Task: estimate the r2SCAN result for a SH-treated Ga dangling bond (N3 back-bonded) near the Si$_3$N$_4$/GaN interface on the polar faces (0.6 Å into the GaN from interface 1, the Ga face, (0001), of GaN against Si3N4) (remark: one site in one model; shallow levels aren't counted; a lower structure may be missing; the passivant also bonds to other atoms; a nearby site is lower; a lower state of another sort isn't counted; its depth differs with its charge).
Answer: preferred charge state in the p-type limit (Fermi level at the GaN VBM) 2 e and equilibrium charge state with E$_F$ at the conduction band edge of GaN 0.00 e